DFT results

Compound	Case	Method	Remark	Electron affinity [eV]
Ge5P6Si	2D sheet	HSE06+D3(BJ)	-	3.66
GST124 (GeSb2Te4)	2D sheet	r²SCAN+rVV10	doubtful	4.74
copper(I) iodide (CuI)	2D sheet, uniaxial strain εyy = -1.5%, y in-plane and ⊥ shortest lattice vector	PBEsol+D3(BJ)	-	2.54
hafnium disulfide (HfS2)	2D sheet, under an in-plane biaxial strain of +3%	DFT-PBEsol	-	5.01
ordered VSe1.5Te0.5	2D sheet, under an in-plane biaxial strain of +2.4%	DFT-PBE	doubtful	4.97
BiSbSTe2	sheet, +1.5% biaxial strain in its plane	DFT-PBEsol	doubtful	4.65
Mo2SeTe3	sheet, +1% uniaxial strain along a shortest lattice vector	WC	doubtful	4.01
Bi2STe2	2D sheet, εxx = +3.6%, other strain components zero, x ∥ shortest lattice vector	DFT-PBE	-	4.83
HfTiS6	sheet	DFT-PBEsol	doubtful	5.25
PbI2	sheet	DFT (LDA)	-	3.95
Sb2SSeI2	sheet, +3% biaxial strain in its plane	PBE+D3	-	4.47
BiSbSnTe4	2D sheet	hybrid DFT (HSE06)	doubtful	4.23